First-principles data

| Crystal | Space group | Method | Result |
|---|---|---|---|
| FeSb₄ | C222₁, no. 20 | DFT-HSE06 | calculated smallest valence-to-conduction band separation at the same k-point 0.96 eV; calculated energy gap including spin-orbit interaction 0.79 eV; calculated lowest direct bandgap including spin-orbit interaction 0.89 eV |
| C₆H₁₄CuN₄O₁₂ | P1̄, no. 2 | r²SCAN+rVV10 | effective density of states in the valence band at room temperature 1.6e+21 per cm³; spacing between the uppermost valence band and the next one of like spin 0.86 eV; energy spacing ΔE between the α- and β-spin valence-band tops 0.39 eV |